Calculated properties

trimethylsilylated α-cristobalite SiO2(101) (2.4 OSiMe3/nm², 2.4 OH/nm²), surface O atom (bonded to H and Si, and to Al of the adsorbate; 3.4 Å below the adsorbate-free surface's top heavy atom) beside intact adsorbed AlMe2Cl, coverage 0.61 × 10¹⁴ cm⁻² / HSE06 ΔSCF on r2SCAN+rVV10 geometries (remark: its lab check passed, but had no case like this; one of several forms of this termination) / O 1s binding energy (referenced to the vacuum level of the adsorbate-free surface, calibrated to one measured line): 539.15 eV / ΔBE(O 1s) vs. the substrate peak: 1.92 eV